{"formula": "monoclinic HfO2", "sg": "P2_1/c, no. 14", "case": "B_i center, overall spin moment 1 μB when the defect charge is +2, 0 μB when it is +1, metastable arrangement when it is +1", "xc": "HISS", "remark": "one charge is never the lowest (negative U); the host also self-traps holes; such barriers missed their lab check, and real ones can be far lower", "classical hole capture barrier at charge +1 from the configuration coordinate diagram [eV]": 1.24, "ΔEb for h⁺ capture (Marcus), initial charge state +1 [eV]": 1.17}
{"formula": "(0001) face of alpha-quartz SiO2 bearing 9.7 geminal silanols per square nanometer", "case": "etch step (*O)SiF3 + H2(g) → *OH + SiHF3(g) (H2 breaking the last Si-O back bond; once the site has reacted with 1 HF), 1.44 nm² supercell", "xc": "r²SCAN+rVV10", "ZPE(TS) − ZPE(adsorbed reactant) [eV]": 0.09, "zero-point vibrational energy (ZPVE) contribution to the transition state energy relative to isolated reactants [eV]": 0.15, "ZPE correction to E_ads (before reaction) [eV]": 0.06, "ΔE_ZPE (separated reactants → separated products) [eV]": 0.20}
{"formula": "CH2CN adsorbed on the Si-terminated CoSi2(111) surface", "xc": "rev-vdW-DF2", "carbon–nitrogen bond length in the adsorbate [Å]": 1.26}
{"formula": "hydrogen-terminated silicon (110) surface with one H atom on each topmost Si", "case": "reaction AsH3 → AsH2* + H* (opening one of the surface's Si-Si bonds), 1.25 nm² surface unit cell", "xc": "HSE06-D3(BJ)//r²SCAN+rVV10", "remark": "not checked against measurements", "reaction energy from the separated reactants to the adsorbed products [eV]": 0.04}
{"formula": "the gas-phase reaction TiMe2 → TiMe + Me", "xc": "ωB97M(2)//PBE0-D3(BJ)", "bond dissociation enthalpy, ΔH_298 [kJ mol⁻¹]": 264.2}
{"formula": "self-trapped holes (a peroxide at charge +2) in amorphous InGaZnO4", "case": "on atoms within a few Å of an O site at the top of the valence band, originally bonded to Zn at 1.95 Å, Ga at 1.95 Å, Zn at 2.00 Å, In at 2.17 Å", "xc": "r2SCAN", "remark": "a learned potential made the glass; not checked against measurements, and a related check on crystals missed; one site in one model; the holes would rather be in the valence band", "(+2/0) thermodynamic transition level below the conduction band edge [eV]": 1.64, "(+2/0) thermodynamic transition level above the valence band edge [eV]": -0.40}
{"formula": "the gas-phase dissociation Si2HCl5⁻ → Si(SiCl3)Cl2 + H⁻", "case": "parent molecule: pentachlorodisilane", "xc": "ωB97M-V//ωB97X-D3(BJ)", "remark": "not checked against measurements", "0 K dissociation energy [eV]": 4.03}
{"formula": "ferroelectric Pca21 Hf0.5Zr0.5O2 with the Al_Hf–V_O pair at a head-to-tail 90° (011) domain wall", "case": "a twin that exchanges b and c, by the operation (a,c,b), cations ordered in planes that alternate along a, charge +1, defect at (0, 0, 0) and (0.25, -0.25, -0.25) of the non-polar parent's cell, 3-fold O site, one defect per 75 Å² of wall", "xc": "r²SCAN on r²SCAN+rVV10 geometries", "remark": "not checked against measurements; the periodic cell distorts the wall's potential step; the wall slides freely from some places; uncorrected for its images' field, which can attract the wall", "defect–wall interaction energy, with attraction counted as positive [eV]": 0.775}
{"formula": "Al2O3 film on the GaN(0001) substrate", "case": "O atom (bonded to 3 Al at 1.73 to 1.84 Å; 1.4 Å from the defect's centre; 3.6 Å into the amorphous Al2O3 from the interface at the Ga face (0001) of GaN) at an O vacancy (charge +2; 2.7 Å into the amorphous Al2O3 from the interface at the Ga face (0001) of GaN) in a stack", "xc": "HSE06 ΔSCF", "remark": "atoms' shifts narrowly missed their lab check; one small model of the interface; the glass has partly ordered; includes a wider rearrangement of the stack; atoms move off their sites", "change in the same atom's O 1s binding energy on introducing the defect [eV]": 1.67}
{"formula": "amorphous ZrO2", "case": "reaction Zr-O + H2 → Zr-H + H-O of one molecule with one Zr-O bond, at one 2.07 Å bond picked for a low transition state, with the attacked Zr bonded to 6 O, and the leaving O to 3 Zr at angles of 126° and 129° to the bond", "xc": "r²SCAN on r²SCAN+rVV10 geometries", "remark": "the same calculation in r2SCAN+rVV10 missed its lab check on reaction energies; a learned potential made the glass; other bonds change too; the search is unsure in glasses with a metal; the attacked bond doesn't fully break", "ΔE_rxn (vs. free molecule + empty glass, negative = favourable) [eV]": 0.70}
{"formula": "V_O near the SiO2/Si0.5Ge0.5(001) interface, Si0.5Ge0.5 strained to Si", "case": "z = 2.1 Å into a-SiO2 (z = 0 at interface 2), bonding neighbors: 2 Si", "xc": "r2SCAN", "remark": "one site in one model; shallow levels aren't counted", "thermodynamically stable charge state for all Fermi levels in the Si0.5Ge0.5 gap [e]": 0.00}
{"formula": "amorphous In-Ga-Zn oxide (In:Ga:Zn = 3:1:2)", "case": "Ga atom (bonded to 4 O; 3.74 Å from the defect) at an O vacancy (charge +2; the missing O was bonded to 1 In and 3 Zn; nearest metals Zn at 2.2 Å, In at 2.3 Å, Zn at 2.5 Å, Zn at 2.5 Å and Zn at 3.4 Å)", "xc": "r2SCAN", "remark": "such values missed their lab check; a learned potential made the glass", "C_Q (e²qQ/h) of ⁷¹Ga [MHz]": 16.5, "electric-field-gradient (EFG) asymmetry η": 0.77}
{"formula": "aqueous cleavage of the Si-O bond of SiH(SiH3)2-OH (a cluster model of silicon) by F⁻", "case": "3 additional explicit water molecules, 1 M etchant, associative mechanism", "xc": "LC-ωPBE-D3(BJ)/SMD//B3LYP-D4", "remark": "this method missed its lab check", "relative Gibbs energy of the pre-reactive complex (25 °C, separated reactants as zero) [kJ mol⁻¹]": 23.7, "Gibbs free energy change at 25 °C from the separated reactants to transition state 1 (Si-F bond-forming step) [kJ mol⁻¹]": 52.0, "ΔGIM relative to the sum of the isolated reactants (adduct intermediate, T = 25 °C) [kJ mol⁻¹]": 41.5, "free energy at 25 °C of the transition state TS2 for Si–O cleavage with 2-fold H transfer relative to the reactants at infinite separation [kJ mol⁻¹]": 89.4, "free energy of the product complex with respect to the isolated reactants at 25 °C [kJ mol⁻¹]": 39.9}
{"formula": "diamond-cubic Ge", "case": "Va_Ge center, at the measured lattice, charge -3, spin 1/2, about C1 symmetry, nucleus: Ge with 3 Ge at 2.49 to 2.54 Å, 3.19 Å from the atom with the most spin", "xc": "DD-PBE0 on HSE06 geometries", "remark": "probably depends on the cell's size; sensitive to the k-mesh", "Voronoi atomic spin population ρ [electrons]": 0.099}
{"formula": "reaction Ru(C6H6)(chd)* → Ru(chd)* + C6H6* on Ru(0001) precovered with 10.1 H per nm²", "case": "1.59 nm² cell, chd: 1,3-cyclohexadiene", "xc": "harmonic transition-state theory on RPBE//rev-vdW-DF2", "remark": "the search may have missed a lower arrangement of the layer; the path may rise further; any barrier to entering the layer is left out; only an estimate, as no saddle converged; may be too fast, as any rise to the separated fragments isn't counted", "log10 of the probability of reaction per impinging gas molecule at 300 °C, provided the layer does not block it": -19.2}
{"formula": "amorphous Al2O3 with 7.2 OH per nm²", "case": "reaction MoOF4 → MoOF3* + F* at a full inhibitor layer of bis(dimethylamino)dimethylsilane (bound by SiMe2(NMe2)2 + H* → SiC4H12N* + C2H7N; 1.8 per nm²), 1.11 nm² cell", "xc": "HSE06-D3(BJ)//r²SCAN+rVV10", "remark": "not checked against measurements; one patch of a glass that a learned potential made; the slab has a lower form", "reaction energy from the separated reactants to the adsorbed products [eV]": -1.48}
{"formula": "zinc-blende GaAs", "case": "C_As center, q = -1, no scattering by free electrons or holes", "xc": "r²SCAN + T-matrix and Boltzmann transport", "remark": "this method missed its lab check on dopants that give free carriers; the defect's scattering is probably a little low", "lattice thermal conductivity at 300 K for a defect concentration of 1 × 10¹⁷ cm⁻³ [W m⁻¹ K⁻¹]": 42.5, "phonon heat conductivity for 1 × 10¹⁸ defects per cubic centimetre at 300 K [W m⁻¹ K⁻¹]": 42.3, "lattice heat conductivity for 1 × 10¹⁹ defects per cubic centimeter at 300 K [W m⁻¹ K⁻¹]": 40.2, "lattice thermal conductivity at 300 K for a defect concentration of 1 × 10²⁰ cm⁻³ [W m⁻¹ K⁻¹]": 30.4, "lattice thermal conductivity at 300 K for a defect concentration of 1 × 10²¹ cm⁻³ [W m⁻¹ K⁻¹]": 15.3}
{"formula": "elementary step MoHF5* + * → MoF5* + H* on Mo(110)", "xc": "rev-vdW-DF2", "remark": "this method missed its lab check; the barrier may be too low, as DFT didn't follow the whole path", "activation barrier relative to the adsorbed reactant [eV]": 0.57}
{"formula": "ionizing electron–Co(SiCl3)(CO) collision producing Co(CO) + SiCl3⁺ + 2e in the gas phase", "xc": "B2GP-PLYP-D3(BJ)//ωB97X-D3(BJ)", "remark": "not checked against measurements", "0 K thermochemical limit for the reaction [eV]": 11.06}
{"formula": "reaction Ti(CH3CH(CH3)O)3N* → Ti(CH3CH(CH3)O)3* + N* on N/Ti-terminated TiN(100)", "xc": "harmonic transition-state theory on RPBE//rev-vdW-DF2", "remark": "the saddle has no imaginary mode on a rigid slab", "log₁₀ of the forward rate constant kf (s⁻¹) at 200 °C": -9.6, "log₁₀ of the forward rate constant kf (s⁻¹) at 300 °C": -5.6, "log₁₀ of the forward rate constant kf (s⁻¹) at 400 °C": -2.8}
{"formula": "unmodified tungsten (110)", "case": "ordered monolayer of the alkyne C8H6 (R-C≡CH → RCC* + ½ H2, R = phenyl), Γ = 3.54 molecules nm⁻², 1/cell", "xc": "optB88-vdW on rev-vdW-DF2 geometries", "remark": "not checked against measurements; noisy by about 0.05 eV", "work function of the surface without the monolayer [eV]": 5.05}
{"formula": "perovskite SrTiO3 with 1 Zr for Ti in 4 formula units", "case": "(001) film at +2% biaxial strain, space group P1, pseudocubic axes a ≤ b, single domain at 0 K and fixed strain", "xc": "r²SCAN+rVV10 with PBEsol's Born charges and ε∞", "remark": "this method missed its lab check; for one orientation of the dopants; the cell is polar, so this may be a frozen ferroelectric's response; omits the quantum motion that keeps real SrTiO3 non-polar", "smallest principal value of the zero-frequency dielectric tensor": 49.0, "intermediate principal value of the static permittivity tensor": 65.5, "maximum principal static relative permittivity": 75.1}
{"formula": "PdP3", "sg": "Im-3", "case": "r2SCAN structure", "xc": "r²SCAN+SOC", "mean Fermi velocity vF [×10⁵ m/s]": 3.08}
{"formula": "gas-phase dissociative ionization e⁻ + TaF5(NMe3) → TaF4(NMe3)⁺ + F + 2 e⁻", "xc": "PBE0-D3(BJ)//ωB97X-D3(BJ)", "remark": "not checked against measurements", "0 K thermochemical limit for the reaction [eV]": 12.17}